First-principles data

[r²SCAN with half a core hole] amorphous InGaZnO4 of low density (5.53 g/cm³), O atom (neighbours Ga at 1.87 Å (which has 4 O), Zn at 1.89 Å (4 O), In at 2.06 Å (5 O); 3.23 Å from the defect) at an O vacancy (charge 0; the missing O was bonded to 1 Ga and 3 Zn; nearest metals Zn at 1.7 Å, Ga at 1.8 Å, Zn at 2.2 Å, Zn at 3.3 Å and Zn at 3.5 Å), 1 eV broadening, energy scale calibrated to ZnO's measured peak (remark: such values missed their lab check; a learned potential made the glass): onset of the O K-edge absorption (where the cross-section reaches 0.25 Mb) = 531.30 eV, centroid of the O K-edge absorption (over 528 to 548 eV) = 538.82 eV, peak energy of the O K-edge absorption (1st of 4 peaks) = 532.8 eV, peak energy of the O K-edge absorption (2nd of 4 peaks) = 535.0 eV, peak energy of the O K-edge absorption (3rd of 4 peaks) = 538.7 eV, peak energy of the O K-edge absorption (4th of 4 peaks) = 546.9 eV
[binary-encounter-Bethe (BEB) theory on G0W0 levels//ωB97X-D3(BJ)] gaseous ZnCl(NiPr2), name: chloro(diisopropylamido)zinc (remark: not checked against measurements): electron energy at the peak of the ionization cross section = 76 eV
[HSE06] Ga at the Al site near the cation-terminated In0.5Ga0.5As(001) interface with Al2O3 on top, 3.3 Å into the amorphous Al2O3 from interface 2, the lower cation-terminated (001) face of In0.5Ga0.5As against Al2O3, at a site bonded to 5 O (remark: one site in one model): net spin moment (charge state 0) = 0.00 μB, length of the Ga atom's shortest bond, to O (charge state 0) = 1.786 Å, intrinsic atomic orbital (IAO) charge of the Ga atom (charge state 0) = 1.13 e
[r2SCAN] Ti2N [P42/mnm, tetragonal], phosphorus trapped by the nitrogen vacancy, P neighboring 6 Ti, incl. N vacancy formation, μ_P from PH3 with H2 as product, μ_N from pure N (remark: not checked against measurements): solution energy (without zero-point energy) = 3.18 eV, solution energy (with zero-point energy) = 3.02 eV